We ran r2SCAN+rVV10 on a shorted metal-ferroelectric-metal structure of Pca2_1 Hf₀.₅Zr₀.₅O₂(001) with Ta-terminated TaN(111) as top and bottom electrodes (8 cation planes thick, ordered alloy, rock-salt TaN strained to fit the film, abrupt single-domain model, polarization counted from cubic fluorite, with 1/2 O removed and 1/2 N added for each outermost cation at its top interface, polarized toward the top interface) (remark: not checked against measurements; an electrode reconstructed; a band edge is near the Fermi level in r2SCAN+rVV10, so carriers may spill into the film; electrons in the film probably pin an interface's barrier; an electrode reconstructed in the reference capacitor) and found that its top-contact Schottky barrier for electrons minus that of the stoichiometric contact is -1.68 eV.
When a hexagonal wurtzite AlN(0001) slab between the Ti-terminated (111) surfaces of two TiN electrodes shorted together (8 cation planes thick, rock-salt TiN strained to fit the film, abrupt single-domain model, with 1 N added for each outermost cation at its top interface, polarized toward the top interface) is calculated with r2SCAN+rVV10 (remark: not checked against measurements; sensitive to spin in the reference capacitor), the top-contact Schottky barrier for electrons minus that of the stoichiometric contact is 0.60 eV.
When a polar Pca2_1 HfO₂(111) slab between the (0001) faces of two ruthenium electrodes shorted together (6 cation planes thick, hcp Ru strained to fit the film, abrupt single-domain model, polarization counted from cubic fluorite, with 1/2 O added for each outermost cation at its top interface, polarized away from the top interface) is calculated with RPBE on r2SCAN+rVV10 geometries (remark: not checked against measurements), the top-contact Schottky barrier for electrons minus that of the stoichiometric contact is 0.52 eV.
When a polar Pca2_1 Hf₀.₅Zr₀.₅O₂(111) slab between the (0001) faces of two ruthenium electrodes shorted together (6 cation planes thick, ordered alloy, hcp Ru strained to fit the film, abrupt single-domain model, polarization counted from cubic fluorite, with Zn in place of all the outermost cations and 1 O removed for each outermost cation at its top interface, polarized away from the top interface) is calculated with r2SCAN+rVV10 (remark: not checked against measurements), the top-contact Schottky barrier for electrons minus that of the stoichiometric contact is 1.14 eV.
When a shorted capacitor of polar (Pca21) HfO2 (001) between Ti-ended TiN(111) electrodes (8 cation planes thick, rock-salt TiN strained to fit the film, abrupt single-domain model, polarization counted from cubic fluorite, with 1/2 O added and 1/2 H added for each outermost cation at its top interface, polarized toward the top interface) is calculated with LDA on r2SCAN+rVV10 geometries (remark: not checked against measurements), the top-contact Schottky barrier for electrons minus that of the stoichiometric contact is -0.06 eV.
We ran TASK on r2SCAN+rVV10 geometries on a shorted capacitor of polar (Pca21) Hf0.5Zr0.5O2 (111) between Rh(111) electrodes (6 cation planes thick, ordered alloy, fcc Rh strained to fit the film, abrupt single-domain model, polarization counted from cubic fluorite, with 1/2 O added for each outermost cation at its top interface, polarized away from the top interface) (remark: not checked against measurements) and found that its top-contact Schottky barrier for electrons minus that of the stoichiometric contact is 0.67 eV.
When a shorted capacitor of wurtzite Al0.67Sc0.33N (0001) between Pt(111) electrodes (8 cation planes thick, ordered alloy with zigzag chains of the rarer cation, fcc Pt strained to fit the film, abrupt single-domain model, with Ga in place of all the outermost cations at its top interface, polarized away from the top interface) is calculated with RPBE on r2SCAN+rVV10 geometries (remark: not checked against measurements), the top-contact Schottky barrier for electrons minus that of the stoichiometric contact is -0.23 eV.
When a shorted metal-ferroelectric-metal structure of Pca2_1 Hf₀.₅Zr₀.₅O₂(001) with Ti-terminated TiN(111) as top and bottom electrodes (8 cation planes thick, ordered alloy, rock-salt TiN strained to fit the film, abrupt single-domain model, polarization counted from cubic fluorite, with V in place of all the outermost cations and 1/2 O added for each outermost cation at its top interface, polarized toward the top interface) is calculated with r2SCAN+rVV10 (remark: not checked against measurements; sensitive to spin; the reference film became distorted at an interface), the top-contact Schottky barrier for electrons minus that of the stoichiometric contact is 1.52 eV.
When a shorted capacitor of wurtzite Al0.67Sc0.33N (0001) between Ti-ended TiN(111) electrodes (8 cation planes thick, ordered alloy with zigzag chains of the rarer cation, rock-salt TiN strained to fit the film, single domain, with Si in place of all the outermost cations at its top interface, polarized away from the top interface) is calculated with LDA on r2SCAN+rVV10 geometries (remark: not checked against measurements; the electrode is strained by up to 5.6%; an interface reacted; carriers spilled into the film in r2SCAN+rVV10, so barriers and fields reflect a pinned band edge, not the interface), the top-contact Schottky barrier for electrons minus that of the stoichiometric contact is -1.00 eV.
When a wurtzite Al₀.₆₇Sc₀.₃₃N(0001) capacitor with Ru(0001) electrodes under short-circuit boundary conditions (8 cation planes thick, ordered alloy with zigzag chains of the rarer cation, hcp Ru strained to fit the film, abrupt single-domain model, with 1/3 N removed for each outermost cation at its top interface, polarized toward the top interface) is calculated with RPBE on r2SCAN+rVV10 geometries (remark: not checked against measurements), the top-contact Schottky barrier for electrons minus that of the stoichiometric contact is -0.85 eV.
When a shorted BaTiO₃ FeCAP (P4mm phase, (001) orientation) with RuO₂-terminated SrRuO₃(001) on both sides (17 cation planes thick, ending in BaO, cubic perovskite SrRuO3 strained to fit the film, abrupt single-domain model, with La in place of all the outermost cations at its top interface, polarized away from the top interface, reached by spontaneous reversal from the opposite polarity) is calculated with TASK on r2SCAN+rVV10 geometries (remark: not checked against measurements; sensitive to spin; a band edge is near the Fermi level in r2SCAN+rVV10, so carriers may spill into the film; sensitive to spin in the reference capacitor), the shift of the top interface's electron barrier from the stoichiometric interface's (with the stoichiometric capacitor polarized the opposite way) is 0.07 eV.
When a short-circuited Mo(110)/wurtzite Al₀.₆₇Sc₀.₃₃N(0001)/Mo(110) capacitor (8 cation planes thick, ordered alloy with zigzag chains of the rarer cation, bcc Mo strained to fit the film, abrupt single-domain model, with 1/3 N removed for each outermost cation at its top interface, polarized away from the top interface) is calculated with RPBE on r2SCAN+rVV10 geometries (remark: not checked against measurements), the top-contact Schottky barrier for electrons minus that of the stoichiometric contact is -0.20 eV.
When a shorted capacitor of polar (Pca21) Hf0.5Zr0.5O2 (001) between Mo(110) electrodes (8 cation planes thick, ordered alloy, bcc Mo strained to fit the film, abrupt single-domain model, polarization counted from cubic fluorite, with Y in place of all the outermost cations and 1/2 O removed for each outermost cation at its top interface, polarized toward the top interface) is calculated with r2SCAN+rVV10 (remark: not checked against measurements), the top-contact Schottky barrier for electrons minus that of the stoichiometric contact is -0.63 eV.
We ran TASK on r2SCAN+rVV10 geometries on the short-circuited Pt/o-Hf₀.₅Zr₀.₅O₂/Pt heterostructure (polar Pca2_1 phase, all layers (111)-oriented) (6 cation planes thick, ordered alloy, fcc Pt strained to fit the film, abrupt single-domain model, polarization counted from cubic fluorite, with Al in place of all the outermost cations and 1/2 O removed for each outermost cation at its top interface, polarized away from the top interface) (remark: not checked against measurements; an electrode reconstructed; an electrode reconstructed in the reference capacitor) and found that its top-contact Schottky barrier for electrons minus that of the stoichiometric contact is 0.03 eV.
When a shorted capacitor of wurtzite AlN (0001) between Ru(0001) electrodes (8 cation planes thick, hcp Ru strained to fit the film, abrupt single-domain model, with 1/3 N removed for each outermost cation at its top interface, polarized away from the top interface) is calculated with RPBE on r2SCAN+rVV10 geometries (remark: not checked against measurements; sensitive to the k-mesh in the reference capacitor), the top-contact Schottky barrier for electrons minus that of the stoichiometric contact is -0.60 eV.
We ran LDA on r2SCAN+rVV10 geometries on a polar Pca2_1 HfO₂(001) slab between the (110) faces of two molybdenum electrodes shorted together (8 cation planes thick, bcc Mo strained to fit the film, abrupt single-domain model, polarization counted from cubic fluorite, with 1/2 O added for each outermost cation at its top interface, polarized toward the top interface) (remark: not checked against measurements) and found that its top-contact Schottky barrier for electrons minus that of the stoichiometric contact is -0.64 eV.
We ran RPBE on r2SCAN+rVV10 geometries on a polar Pca2_1 ZrO₂(001) slab between the (110) faces of two molybdenum electrodes shorted together (8 cation planes thick, bcc Mo strained to fit the film, abrupt single-domain model, polarization counted from cubic fluorite, with 1 O added for each outermost cation at its top interface, polarized toward the top interface) (remark: not checked against measurements) and found that its top-contact Schottky barrier for electrons minus that of the stoichiometric contact is 0.03 eV.
We ran PBEsol on r2SCAN+rVV10 geometries on a shorted metal-ferroelectric-metal structure of Pca2_1 Hf₀.₅Zr₀.₅O₂(001) with O-terminated IrO₂(100) as top and bottom electrodes (8 cation planes thick, ordered alloy, rutile IrO2 strained to fit the film, abrupt single-domain model, polarization counted from cubic fluorite, with 1 O added for each outermost cation at its top interface, polarized away from the top interface) (remark: not checked against measurements; the film became distorted at an interface; the reference film became distorted at an interface) and found that its top-contact Schottky barrier for electrons minus that of the stoichiometric contact is 0.25 eV.
We ran LDA on r2SCAN+rVV10 geometries on a shorted capacitor of tetragonal (P4mm) BaTiO3 (001) between Pt(001) electrodes (17 cation planes thick, ending in BaO, fcc Pt strained to fit the film, abrupt single-domain model, with Pb in place of all the outermost cations at its top interface, polarized toward the top interface) (remark: not checked against measurements) and found that its top-contact Schottky barrier for electrons minus that of the stoichiometric contact is -0.41 eV.
We ran PBEsol on r2SCAN+rVV10 geometries on a shorted capacitor of polar (Pca21) Hf0.5Zr0.5O2 (001) between O-ended RuO2(100) electrodes (8 cation planes thick, ordered alloy, rutile RuO2 strained to fit the film, abrupt single-domain model, polarization counted from cubic fluorite, with 1/2 H added for each outermost cation at its top interface, polarized away from the top interface) (remark: not checked against measurements; sensitive to spin; sensitive to spin in the reference capacitor; the reference film became distorted at an interface) and found that its top-contact Schottky barrier for electrons minus that of the stoichiometric contact is -0.58 eV.
When a polar Pca2_1 ZrO₂(111) slab between the (0001) faces of two ruthenium electrodes shorted together (6 cation planes thick, hcp Ru strained to fit the film, abrupt single-domain model, polarization counted from cubic fluorite, with 1/2 O added and 1/2 H added for each outermost cation at its top interface, polarized away from the top interface) is calculated with TASK on r2SCAN+rVV10 geometries (remark: not checked against measurements), the top-contact Schottky barrier for electrons minus that of the stoichiometric contact is 0.41 eV.
We ran r2SCAN+rVV10 on a shorted capacitor of wurtzite AlN (0001) between Pt(111) electrodes (8 cation planes thick, fcc Pt strained to fit the film, abrupt single-domain model, with 2/3 N added for each outermost cation at its top interface, polarized toward the top interface) (remark: not checked against measurements; an electrode reconstructed; an electrode reconstructed in the reference capacitor) and found that its top-contact Schottky barrier for electrons minus that of the stoichiometric contact is -0.20 eV.